Calculated properties

Crystal	Space group	Case	Method	Result	experiment
monoclinic Ba3Cu4As4	C2/m	(6 0 1) facet	RPBE	ΔE_ads(OH) at the RPBE level -1.46 eV; ΔE_ads(OOH) at the RPBE level 2.11 eV; OH adsorption energy minus OOH adsorption energy using the RPBE functional -3.571 eV	-
zinc-blende InP	F-43m	no spin	DFT (r2SCAN)	crystal density 4.70 g cm⁻³; E_coh 3.27 eV per atom	InP (F-43m): density = 4.787 g/cm³ (300 K); InP (sphalerite, F-43m): cohesive energy = 157.4 kcal/mol (heat of atomization from formation and evaporation heats)
triclinic Y17Bi6SbO36	P1	(0 1 0) facet	DFT (r2SCAN)	specific surface energy 0.86 J/m²	-
orthorhombic Ag2SnTe3	Imm2	-	r²SCAN+rVV10	mean atomic volume 32.9 Å^3/atom	-
orthorhombic CaMgAg	Pnma	-	r²SCAN+rVV10	B0 43 GPa	-
orthorhombic Y3WO7	Cmcm	-	r²SCAN+U	mean atomic volume 13.1 Å^3/atom	-
Cd3ZnS4	P-43m	-	DFT (r2SCAN)	theoretical band-gap energy 1.74 eV	-
tetragonal Li2SrSnSe4	I-42m	-	DFT (r2SCAN)	mean atomic volume 25.7 Å^3/atom	-
tetragonal Mg3TiIn8Sn4As16	I-4m2	-	r²SCAN+rVV10	B0 58 GPa	-
monoclinic CaBiO2Cl	P21/m	gap: G0W0, wavelength: 589, thickness: 500	G₀W₀@r²SCAN (with r²SCAN's spin-orbit coupling added)	theoretical Eg^SOC 5.12 eV; theoretical direct–fundamental bandgap difference ΔEg with spin-orbit coupling (SOC) 0.32 eV	-
tetragonal Hg2SnSiP4	I-4	(1 1 0) facet	r²SCAN+rVV10	specific surface energy 0.93 J/m²	-
orthorhombic CuC6O2NH4	Fdd2	-	hybrid DFT (HSE06)	theoretical minimum direct energy gap 2.20 eV	-